DFT results

r2SCAN gives Ba2GdO4 (space group I4/mmm, tetragonal) a barium 5d density of states at the Fermi energy per eV per barium atom of 0.093, a gadolinium 5d density of states at the Fermi energy per eV per gadolinium atom of 0.029, a gadolinium 4f density of states at the Fermi energy per eV per gadolinium atom of 0.49 and an oxygen 2p density of states at the Fermi energy per eV per oxygen atom of 0.90.
r2SCAN gives Pd3Sr4Zn (space group Pmm2, orthorhombic) a principal EFG component Vzz at the Zn site of 5.22 ×10²¹ V/m², a zinc electric field gradient (EFG) asymmetry parameter of 0.75, a magnitude of e²qQ/h at the Zn site of 15.4 MHz and a highest Zn NQR frequency of 4.25 MHz.
r2SCAN gives GaNi6Se2 (space group I4mm, tetragonal) (remark: metallic, and in good metals electrons carry most of the heat) a Pugh's ratio B/G of 2.16, a longitudinal wave velocity of 5.11 km/s, a transverse acoustic velocity of 2.74 km/s, a Debye-averaged speed of sound of 3.06 km/s, a Debye temperature θD of 386 K and an amorphous limit of the lattice thermal conductivity of 1.1 W m⁻¹ K⁻¹.
r2SCAN gives IrMg4RuSn2 (space group P-6m2, hexagonal) a real part of the dielectric function at 633 nm of -1.7 and an imaginary permittivity ε″ at 633 nm of 13.
r2SCAN predicts that In2OTi6 (space group C2/m, monoclinic) has a bulk modulus K of 118 GPa.
r2SCAN predicts that Cu2ScSi (space group Cmcm, orthorhombic) has a spectral reflectance R(λ) at 450 nm of 53 %, a spectral reflectance R(λ) at 550 nm of 54 %, a spectral reflectance R(λ) at 633 nm of 54 % and a spectral reflectance R(λ) at 650 nm of 54 %.
r2SCAN+U predicts that Mg14MnNiO16 (space group Pmmm, orthorhombic) has a nearest-neighbour Mg–O distance of 2.05 Å, a nearest-neighbour Ni–O distance of 2.06 Å and a nearest-neighbour Mn–O distance of 2.11 Å.
r2SCAN gives Ge4LaPt2Y (space group Immm, orthorhombic) a spectral reflectance R(λ) at 450 nm of 47 %, a spectral reflectance R(λ) at 550 nm of 47 %, a spectral reflectance R(λ) at 633 nm of 48 % and a spectral reflectance R(λ) at 650 nm of 49 %.
r2SCAN gives GeLa2NiPt6 (space group C2/m, monoclinic) a lanthanum 5d density of states at the Fermi energy per eV per lanthanum atom of 0.22, a lanthanum 4f density of states at the Fermi energy per eV per lanthanum atom of 0.035, a nickel 3d density of states at the Fermi energy per eV per nickel atom of 0.85, a platinum 5d density of states at the Fermi energy per eV per platinum atom of 0.23, a germanium 4s density of states at the Fermi energy per eV per germanium atom of 0.028 and a germanium 4p density of states at the Fermi energy per eV per germanium atom of 0.34.
r2SCAN predicts that BaCaGeO4 (space group P2_1/m, monoclinic) has a formation energy relative to the convex hull of 64 meV/atom, an E_coh of 5.47 eV per atom and a mass per unit volume of 4.63 g cm⁻³.
r2SCAN+U predicts that As3FeO9 (space group Cc, monoclinic) has a Pugh's ratio B/G of 1.45, a longitudinal wave velocity of 4.87 km/s, a transverse acoustic velocity of 2.92 km/s, a Debye-averaged speed of sound of 3.23 km/s, a Debye temperature θD of 401 K and an amorphous limit of the lattice thermal conductivity of 1.0 W m⁻¹ K⁻¹.
r2SCAN shifted to the HSE06 gap predicts that Ca2RuH6 (space group Fm-3m) has a lowest photon energy with direct absorption coefficient α_dir ≥ 10 μm⁻¹ of 5.35 eV, an optical absorption coefficient for vertical transitions at a wavelength of 589 nm of 0.00 per μm and an ideal solar conversion efficiency of a 0.5 micron thick PV cell without phonon-assisted absorption of 0.0 %.
HSE06 gives C12Cl10S2 (space group C2/c, monoclinic) a computed smallest direct gap of 3.64 eV and a bandgap calculated with spin–orbit coupling (SOC) of 3.52 eV.
r2SCAN gives Al2Fe3Si (space group P6_3/mmc, hexagonal) a wavelength of the reflectance dip of 610 nm and a reflectance R(λ_dip) of 50 %.
r2SCAN predicts that Fe3Ni6Zn (space group P2_1/m, monoclinic) has a minimum Ni–Ni interatomic distance of 2.42 Å, a nearest-neighbour Fe–Ni distance of 2.46 Å and a nearest-neighbour Ni–Zn distance of 2.48 Å.
r2SCAN gives Co3Ge (space group P63/mmc) a hyperbolic bandwidth of 0.00 eV and an average imaginary part of the interband relative permittivity (800–2500 nm) of 45.
r2SCAN gives CaIn2Sn2 (space group Cmcm, orthorhombic) a tin 5p occupation number per atom of 2.7 and an EF-referenced center of mass of the occupied Sn 5p partial DOS of -2.60 eV.
r2SCAN gives Sc4CoZn3 (space group P4/mmm) a bare plasma frequency ωpl of 3.69 eV, an rms electron group velocity at EF of 4.00 ×10⁵ m/s, a resistivity–mean free path product (ρλ) of 15.3 ×10⁻¹⁶ Ω m², an ωp,min of 2.40 eV, an ωp,max of 4.19 eV and a figure of merit ρλ along the optimal transport axis of 12.4 ×10⁻¹⁶ Ω m².
r2SCAN+U gives Ca3NpO6 (space group R-3, rhombohedral) an average volume per atom of 15.1 A^3/atom.
r2SCAN+U gives Ba3MgO9U2 (space group P-3m1, trigonal) a barium 5p occupation number per atom of 5.9, a VBM-referenced center of mass of the occupied Ba 5p partial DOS of -12.22 eV, a uranium 6d occupation number per atom of 1.6, a VBM-referenced center of mass of the occupied U 6d partial DOS of -3.95 eV, a uranium 5f occupation number per atom of 2.6 and a VBM-referenced center of mass of the occupied U 5f partial DOS of -1.65 eV.
r2SCAN+rVV10 gives GaAlS3 (space group P21/m) a ⟨q_Bader⟩(Ga) of 1.33 e, a ⟨q_Bader⟩(Al) of 2.35 e and a ⟨q_Bader⟩(S) of -1.23 e.
r2SCAN+rVV10 predicts that AuCdKS2 (space group P2/c, monoclinic) has an E_form of -0.82 eV per atom.
r2SCAN predicts that BiLa3O2 (space group I4/mmm, tetragonal) has a spectral reflectance R(λ) at 450 nm of 38 %, a spectral reflectance R(λ) at 550 nm of 27 %, a spectral reflectance R(λ) at 633 nm of 18 % and a spectral reflectance R(λ) at 650 nm of 17 %.
r2SCAN+U gives KTi(SO4)2·H2O (space group P2_1/m, monoclinic) an elastic stiffness C46 of 7.5 GPa.